Computed values

Calculations on tetragonal ZrCuPb2 (P4/nmm) (+2.4% equibiaxial strain in (001)) with PBEsol yield a strain perpendicular to the (001) plane of -2.397 %. With LDA, we obtain for ordered inverse spinel Mg2TiO4 (-1.5% equibiaxial strain in (001)) a strain perpendicular to the (001) plane of 1.790 %. With PBE, we obtain for tetragonal NaGdO2 (I41/amd) (+2% equibiaxial strain in (001)) a strain perpendicular to the (001) plane of -2.434 %. With PBE, we obtain for Fe2Co3Pt3 (P-4m2) (+0.8% biaxial strain in the (001) plane) a strain perpendicular to the (001) plane of -0.926 %. Calculations on tetragonal EuCo2Si2 (I4/mmm) (-3% equibiaxial strain in (001)) with PBE yield a strain perpendicular to the (001) plane of 3.215 %. Calculations on CoNiIn2 (P4/mmm) (-1.6% biaxial strain in the (001) plane) with PBEsol yield a strain perpendicular to the (001) plane of 2.642 %. With PBEsol, we obtain for tetragonal Ta5Nb2Ru7 (P4/mmm) (+3% equibiaxial strain in (001)) a strain perpendicular to the (001) plane of -3.750 %. With PBEsol, we obtain for tetragonal Nd2CuO4 (I4/mmm) (-0.75% equibiaxial strain in (001)) a strain perpendicular to the (001) plane of 0.468 %. With r2SCAN, we obtain for tetragonal HfZrGe2O8 (I-4) (-2% equibiaxial strain in (001)) a strain perpendicular to the (001) plane of 1.816 %. With PBEsol, we obtain for anatase TiO2 (+1.5% equibiaxial strain in (001)) a strain perpendicular to the (001) plane of -2.134 %. Calculations on kesterite-type Cu2ZnSnS4 (+2% equibiaxial strain in (001)) with r2SCAN yield a strain perpendicular to the (001) plane of -2.486 %. Calculations on tetragonal BaSrHf2O6 (P4/mmm) (-1% equibiaxial strain in (001)) with PBE yield a strain perpendicular to the (001) plane of 0.474 %. Calculations on tetragonal Fe2Co5 (I4/mmm) (-0.5% equibiaxial strain in (001)) with LDA (remark: doubtful) yield a strain perpendicular to the (001) plane of 0.443 %. Calculations on tetragonal Mo2BC (I-4m2) (+1% equibiaxial strain in (001)) with PBEsol yield a strain perpendicular to the (001) plane of -0.999 %. Calculations on tetragonal ZrNbCN (P4mm) (-1.5% equibiaxial strain in (001)) with PBE yield a strain perpendicular to the (001) plane of 0.636 %. Calculations on Fe3Ni5Zn2 (P4/mmm) (-1.5% biaxial strain in the (001) plane) with PBE yield a strain perpendicular to the (001) plane of 1.781 %.